DFT results

According to r²SCAN+DMFT at 600 K with a fixed double counting, orthorhombic MgMnFe in No. 38 (double counting: fixed, bands: r2scan, kelvin: 600, wavelength: 5000) has a paramagnetic gap from the DMFT optics calculation of 0.0 eV, a DMFT reflectance at 5000 nm of 83 %, a DMFT-calculated linear absorption coefficient for 5000 nm light of 27.0 per μm, a ratio of DMFT to DFT optical spectral weight up to 0.5 eV of 66 %, a DMFT solar absorptance of a flat surface of 36.2 % and a visible light transmittance of a 10 nm metal film (DMFT) of 23 %.